Calculated properties

Crystal	Case	Method	Remark	Result
TiN(111), with a full layer of O in the places of the next N, and H on one O in three	reaction C6H11O* + H* → C6H12O at a full inhibitor layer of 3-hexyne (bound by hexyne + H* → C6H11*; 3.1 per nm²), 1.62 nm² cell	transition-state theory on optB88-vdW//r2SCAN+rVV10	r2SCAN+rVV10 missed its lab check on layers' densities and losses	Arrhenius activation energy of the forward reaction (250 °C) 1.63 eV; log10 of the rate constant of the forward reaction in s⁻¹ (250 °C) -2.6; log10 of the reverse rate constant in s⁻¹ (250 °C) 11.5; Arrhenius activation energy of desorption of the gaseous product (250 °C) 1.00 eV; log10 of the rate constant of desorption of the gaseous product in s⁻¹ (250 °C) 9.0
HfO$_{2}$($\bar{1}$11) (monoclinic, hydroxylated, terminal OH 2.3/nm², bridging OH 2.3/nm²)	reaction C3H9OSi* + H* → C3H10OSi at a full inhibitor layer of (dimethylamino)trimethylsilane (bound by SiMe3(NMe2) + H* → SiC3H9* + C2H7N; 3.1 per nm²), lateral cell area: 1.31 nm²	transition-state theory on ωB97M-V//r2SCAN+rVV10	r2SCAN+rVV10 missed its lab check on layers' densities and losses; a lower path may exist	Arrhenius activation energy of the forward reaction (250 °C) 0.93 eV; log10 of the rate constant of the forward reaction in s⁻¹ (250 °C) 4.5; log10 of the reverse rate constant in s⁻¹ (250 °C) 10.4
clean Cu(111) surface	reaction SiC4H11* → C4H9* + SiH* + H* at a full inhibitor layer of butylsilane (bound by SiH3(nBu) → SiC4H11* + ½ H2; 6.1 per nm²), lateral cell area: 1.48 nm²	transition-state theory on rev-vdW-DF2//r2SCAN+rVV10	r2SCAN+rVV10 missed its lab check on layers' densities and losses; a higher saddle may lie on the way; a surface atom is also pulled from its site; with estimated vibrations	Arrhenius activation energy of the forward reaction (250 °C) 2.02 eV; log10 of the rate constant of the forward reaction in s⁻¹ (250 °C) -6.6; log10 of the forward rate per site in s⁻¹, ignoring the reverse reaction (250 °C) -6.6
clean Pt(111) surface	reaction C6H17N2Si* → CH2* + C5H15N2Si* at a full inhibitor layer of bis(dimethylamino)dimethylsilane (bound by SiMe2(NMe2)2 → SiC6H17N2* + ½ H2; 1.2 per nm²), lateral cell area: 1.67 nm²	transition-state theory on r2SCAN+rVV10	this method missed its lab check on layers' densities and losses; with estimated vibrations	Arrhenius activation energy of the forward reaction (250 °C) 1.22 eV; log10 of the prefactor of the forward reaction in s⁻¹ (250 °C) 13.5; log10 of the rate constant of the forward reaction in s⁻¹ (250 °C) 1.8; log10 of the forward rate per site in s⁻¹, ignoring the reverse reaction (250 °C) 1.8